Simulation summary

Ca1 Cu1 Ni1 P2 (I-4m2); r2SCAN; atomic volume: 14.6 Å^3/atom
LiCd2GaS4 (I-42m), +3% biaxial strain in the (001) plane; HSE06; atomic volume: 23.2 Å^3/atom
Mo1 Zn1 (P21/m); r2SCAN; atomic volume: 14.7 Å^3/atom
F3 S1 Se2 Y3 (R32); optPBE-vdW; atomic volume: 18.2 Å^3/atom